formula & space group & system & method & remark & result \\
\hline
clean m-HfO$_{2}$($\bar{1}$11) surface with an adsorbed Al_5 cluster & - & adsorbed without reacting with the surface & r2SCAN+rVV10 & this method missed its lab check; the flat form isn't level & energy of the heaped or upright form less the flat-lying form -0.34 eV \\
Mo(PF3)6 adsorbed on Si-terminated tetragonal MoSi2(112) precovered with 15.7 Si per nm² & - & 1.65 nm² cell & rev-vdW-DF2 & the surface itself rearranges; the layer rearranges into a lower form than its reference; the search may have missed a lower arrangement of the layer; the layer is metastable & max. Mo-P bond length (adsorbate) 2.38 Å; max. F-P bond length (adsorbate) 1.58 Å \\
gas-phase abstraction reaction of GeCl$_{4}$ with CH$_{3}$ to give GeCl$_{3}$ and CH$_{3}$Cl & - & - & ωB97M-V//ωB97X-D3(BJ) & this method missed its lab check on activation energies & enthalpy of the doublet transition state relative to the separated reactants at 298 K 73.0 kJ/mol \\
Si0.5Ge0.5(100), with OH on each dimer's Si and H on its Ge, on alternate sides of the row & - & reaction O-H* + Hf(NMe2)4 → O-Hf(NMe2)3* + HNMe2 (first ligand exchange), 1.22 nm² surface cell & r2SCAN+rVV10 & this method missed its lab check on barriers; no saddle was found; one random arrangement of the alloy & E$_{a}$ (relative to the path's starting point) 0.00 eV; effective energy barrier including the desorption step (largest climb from any state to any later state) 0.94 eV \\
gas-phase reaction ZrCl4(OH2) → ZrCl4 + H2O & - & - & a collision-limit estimate on ωB97M(2)//PBE0-D3(BJ) & not checked against measurements & upper-limit estimate of log10(k$_{∞}$ / s⁻¹) at T = 200 °C 9.5; upper-limit estimate of log10(k$_{∞}$ / s⁻¹) at T = 300 °C 10.6; upper-limit estimate of log10(k$_{∞}$ / s⁻¹) at T = 400 °C 11.4 \\
gas-phase oxidative addition Ru(C2H5)Cp(CO) + SiH2Cl2 → RuH(SiHCl2)(C2H5)Cp(CO) & - & - & ωB97X-D3(BJ) & the bond is only partly broken in the product & charge on the ruthenium centre in the product by Hirshfeld partitioning 0.31 e \\
a-InGaO (In:Ga = 1:5) & - & O atom (neighbours Ga at 1.82 Å (which has 3 O), In at 2.14 Å (5 O), In at 2.20 Å (5 O), Ga at 2.34 Å (5 O); 3.16 Å from the defect) at an O vacancy (charge +1; the missing O was bonded to 1 In and 2 Ga; nearest metals Ga at 1.7 Å, In at 1.9 Å, Ga at 2.3 Å, Ga at 3.2 Å and Ga at 3.4 Å) & DFT (r2SCAN) & a learned potential made the glass; this form is never the stable one in HSE06 & s-projected atomic spin population (PAW sphere) 0.004 electrons; spin-up minus spin-down p occupancy of the atom's PAW sphere 0.058 electrons \\
clean m-ZrO$_{2}$($\bar{1}$11) & - & Hf atom (bonded to 3 N and 5 C, and to 2 O of the surface) of intact adsorbed HfCp(NMe2)3, at a coverage of 0.75/nm² & HSE06 ΔSCF on r2SCAN+rVV10 geometries & its lab check passed, but had no case like this; its calibration, in a metal, may not carry over; less sure for a transition metal in a compound & E$_{B}$(Hf 4f7/2) (adsorbate-free surface E$_{vac}$ = 0, calibrated to one experimental line) 21.06 eV \\
InGaZnO$_{4}$ (amorphous) & - & O atom (bonded to 1 In, 1 Ga and 1 Zn; to 1 In, 1 Ga and 2 Zn without the defect; 2.58 Å from the defect) at an O vacancy holding one H (charge -1; as H on metal; the missing O was bonded to 3 In and 1 Zn; nearest metals In at 2.1 Å, Zn at 2.3 Å, In at 2.5 Å, In at 2.8 Å and Ga at 3.0 Å) & HSE06 on r2SCAN geometries & such values missed their lab check; a learned potential made the glass; it may ionize in a larger cell; metals trap two of the electrons, and in HSE06 such forms are almost never as stable as charge +1; includes a lasting rearrangement of the glass & NQCC C_Q for ¹⁷O 5.31 MHz \\
Al-Mo compound Al$_{5}$Mo & R$\bar{3}$c, No. 167 & Al vacancy & r2SCAN + transition-state theory with r2SCAN vibrations & this method missed its lab check on diffusion in compounds & log10(D$_{defect}$,c / cm² s⁻¹) at 300 °C -8.8 \\
Ga-terminated GaAs(001) capped with Al$_{2}$O$_{3}$ & - & O atom (bonded to 3 Al at 1.75 to 1.87 Å; 1.9 Å into the amorphous Al2O3 from the interface) in a stack & HSE06 ΔSCF & atoms' shifts narrowly missed their lab check; one small model of the interface & O 1s core-electron binding energy shift (ΔCEBE), with the a-Al$_{2}$O$_{3}$ interior average set to zero 0.43 eV \\
gas-phase reaction Al2(N(CH3)2)6 → 2 Al(N(CH3)2)3 & - & - & ωB97M(2)//PBE0-D3(BJ) & not checked against measurements & enthalpy change of dissociation at 298 K 196.7 kJ/mol \\